Simulation summary

According to Stillinger-Weber (force field), ordered Cd0.5Zn0.5Se (Pmn21) has a volume of 25 Å³/atom.
At the GGA-PBEsol level, a neutral Zn interstitial in MgCdZn4O6 (Pmm2) (24-atom cell) shows a largest shift of a host atom of 1.018 Å.
According to GGA-PBE, InAl4P2As3 (R3m) has a mean electron effective mass of 0.34 m_e.
At the rev-vdW-DF2 level, HfMo2Si6 (C222) shows a density of states within about 0.2 eV of the Fermi level of 0.253 states/eV per atom.
According to PET-MAD-S 1.6 (machine-learned potential), TaSiC2 (P63mc) has an elastic constant C44 of 75.05 GPa.
According to GGA-PBEsol, Sc3BiO4Se2 (Amm2) has a density of 6.063 g/cm³, a mean distance to the nearest neighbour of 2.285 Å, a lattice constant a of 5.187 Å, a lattice constant b of 5.184 Å, a lattice constant c of 11.53 Å and a mean distance from Bi to its 4 nearest neighbours of 2.303 Å.
At the GGA-PBEsol level, a neutral C vacancy in Zr4CN3 (Pm-3m) (32-atom cell) shows a mean outward shift of the defect site's first shell of neighbours of 0.073 Å and a largest shift of a host atom of 0.073 Å.
According to GGA-PBEsol, VNbO4 (Cmmm) has a lattice constant a of 6.569 Å, a lattice constant b of 6.661 Å, a lattice constant c of 2.954 Å, a density of 5.340 g/cm³, a mean distance to the nearest neighbour of 1.972 Å and a mean distance from V to its 6 nearest neighbours of 1.967 Å.
According to HSEsol, the 4H-Ge (0001) surface (P63/mmc) (13.3 Å film, hydrogen-capped) has a calculated smallest direct gap of 0.709 eV.
At the r²SCAN+D3(BJ) level, a sheet of W2SSe3 (Pmc21) (2 layers) shows a hole mass (harmonic mean over directions) of 1.133 m_e.
At the GGA-PBEsol level, Bi_Ge in GeSi2C2Sn (I-4m2) (1 in 5) shows a substitution energy of 2.2 eV.
According to PBE+D3(BJ), SnPt2Se6 (C2/m) has a lattice constant a of 11.43 Å, a lattice constant b of 3.764 Å and a lattice constant c of 10.28 Å.
According to GGA-PBE, the (11-20) surface of SrCaSTe (R3m) (11.0 Å film) has a mean distance to the nearest neighbour of 2.920 Å, a distance between the film's outermost nuclei of 9.360 Å and a shortest distance between two atoms of 2.779 Å.
According to GGA-PBE, Ir3Pt (Pmmn) has a density of states within about 0.2 eV of the Fermi level of 1.051 states/eV per atom.
According to rev-vdW-DF2, a two-dimensional structure of CdPbO2 (P4mm) (4 layers) (remark: doubtful) has an ionization energy of 3.6 eV.
According to optB86b-vdW, ordered CdSe0.25Te0.75 (R3m) has a calculated widest gap near the Fermi level of 0.247 eV and a calculated gap between filled and empty levels of 0.247 eV.
According to GGA-PBE, MgScGaO4 (R3m) has an elastic constant C33 of 226.9 GPa, an elastic constant C44 of 74.18 GPa, a Poisson's ratio (Hill average) of 0.311, a longitudinal speed of sound in a polycrystal of 7.695 km/s, a transverse speed of sound in a polycrystal of 4.029 km/s and an elastic Debye temperature of 592.6 K.
According to GGA-PBE, the MoPt2-type VNi2 (001) surface (11.3 Å film) has a density of states within about 0.2 eV of the Fermi level of 1.199 states/eV per atom.
According to PET-OMat-S (machine-learned potential), Al2InGaSb4 (P-42m) has a bulk modulus of 46 GPa.
According to r²SCAN, As substituting for Si (next to 4 Ge, 1 Mo, 1 Si and 4 W) in W2MoGe2Si4 (Imm2) (1 in 12) has a density of states within about 0.4 eV of the Fermi level of 0.164 states/eV per atom.
According to r²SCAN, the CoCuGaAs (010) surface (Pmn21) (17.3 Å film) has a surface energy of 1.7 J/m2.
According to GGA-PBE, Va_As^× (next to 1 Ga and 3 In) in InGaPAs (Cm) (36-atom cell) has a mean outward shift of the defect site's first shell of neighbours of -0.313 Å and a largest shift of a host atom of 0.613 Å.
At the HSE06@PBE level, ordered Mg0.5Hg0.5Se (P3m1) shows a calculated smallest direct gap of 1.182 eV.
At the GGA-PBE level, the (11-20) surface of In2GaAlP4 (P3m1) (8.1 Å film) shows a calculated band gap of 1.8 eV. Measurements on bulk Al0.25Ga0.25In0.5P (alloy, F-43m) find a band gap of 2.25 eV (disordered alloy, at direct-indirect crossover composition).